Formula	Symmetry	Case	Functional	Remark	net spin moment [μ_B/atom]
PrMn2SiGe	Cmcm, #63	-	PBEsol+SOC	-	1.03
Hf2CrMn3	R-3m, #166	-0.75% uniaxial strain along [1-100]	r2SCAN	doubtful	0.58
VFePtPd	I-4m2, #119	-	r2SCAN	doubtful	0.30
FeCo2Ga4	I4/mmm, #139	-	HISS	doubtful: the cell isn't fully relaxed	0.78